r2SCAN+rVV10 predicts that Si2Cl6 adsorbed on a full inhibitor layer of aniline (bound by aniline → C6H6N* + ½ H2; 5.4 per nm²) on bare Cu(111) slab (slab cell with a surface area of 1.48 nm²) (remark: not checked against measurements) has a molecular adsorption energy (negative if bound) of -0.34 eV. rev-vdW-DF2//r2SCAN+rVV10 predicts that ZrCl4 adsorbed on a full inhibitor layer of aniline (bound by aniline → C6H6N* + ½ H2; 2.7 per nm²), less one molecule per cell, on bare W(110) (1.48 nm² cell) (remark: not checked against measurements) has a molecular adsorption energy (negative if bound) of -2.68 eV. RPBE//r2SCAN+rVV10 predicts that H2 adsorbed on a full inhibitor layer of acetic acid (bound by AcOH → C2H3O2* + H*; 3.2 per nm²) on bare C54-TiSi₂(001) slab (slab cell with a surface area of 1.57 nm²) (remark: r2SCAN+rVV10 missed its lab check on layers' densities and losses; the slab has a lower form) has a molecular adsorption energy (negative if bound) of 0.03 eV. r2SCAN+rVV10 gives H2 adsorbed on methyl-modified amorphous SiO₂ (SiOCH surrogate, 2.8 Si-CH₃ and 1.4 OH groups/nm²) with O-H* converted to O-WCl₄* by WCl₅ through HCl elimination (slab cell with a surface area of 1.45 nm²) (remark: not checked against measurements; one patch of a glass that a learned potential made; the reference surface relaxed to a lower form; the slab may have a lower form) a molecular adsorption energy (negative if bound) of -0.03 eV.